First-principles data

| Compound | Symmetry | System | Theory | Remark | Result |
|---|---|---|---|---|---|
| Al4N2AsSb | Pmm2 | +1% biaxial strain in the (100) plane | PBEsol | doubtful: the k-mesh, or the interpolation on it, may be too coarse | average volume per atom 16 Å3/atom |
| MgCdZn2S4 | #160 | - | HSE06 | - | theoretical bandgap 2.8 eV |
| IrGe | #62 | under 6 GPa pressure | r2SCAN | - | longest Ge bond length in the first coordination shell 2.567 Å; relative change in volume ΔV/V0 -3.268 % |
| Ga2Al4N3As3 | #8 | - | PBEsol | - | DOS within ~0.4 eV of EF 0.122 states/eV per atom |
| SnGeS3 | - | sheet, +3% biaxial strain in its plane | BLYP | - | ionization energy 5.7 eV |
| Nb5Mo | #164 | - | MACE-MPA-0 (machine-learned potential) | - | average volume per atom 18 Å3/atom |
| LaHfNO2 | Imma | at 2.5 GPa | r2SCAN | - | enthalpy relative to the Pmma phase -69.46 meV atom⁻¹ |
| La2Ru2Al2C | #12 | - | r2SCAN | doubtful: it includes the strain energy of another functional's geometry | enthalpy of formation -0.6 eV/atom |
| A15 Nb3Sn | Pm-3n | +1% biaxial strain in the (001) plane | r2SCAN | - | DOS within ~0.2 eV of EF 1.252 states/eV per atom; mean in-plane stress σ∥ (positive = tensile) 1.673 GPa |
| Cd2Fe3Ge | #166 | - | PBEsol | - | magnetization M 1.0 μB per atom |
| HfZrSeO5 | #6 | uniaxial strain ∥ [010]: -0.5% | HSE06+D3 | - | lattice constant a 4.048 Å; cell parameter along the b axis 3.258 Å; lattice constant c 8.162 Å; calculated density 6.643 g/cc; average nearest-neighbor distance ⟨dNN⟩ 1.909 Å; minimum distance from Hf to its nearest neighbors 2.132 Å |
| LaNd2SnO | #123 | (001) biaxial strain, ε = -1% | HISS | doubtful: the cells may be in different spin or electronic states, so their differences needn't come from the stated change | magnetization M 1.4 μB per atom |
| MnP-type MoAs | - | (001) biaxial strain, ε = +1% | MS1 | - | DOS within ~0.2 eV of EF 0.533 states/eV per atom |
| C14H8S6 | #14 | under 3 GPa pressure | r²SCAN+D3(BJ) | without LO-TO splitting | highest phonon wavenumber at q = 0 (without LO–TO splitting) 3310 1/cm |
| YWO4 | I41/a | - | optB88-vdW | - | DOS within ~0.4 eV of EF 0.553 states/eV per atom |
| HgGeTeO6 | #149 | - | PBEsol+D3 | - | theoretical direct band gap 1.264 eV |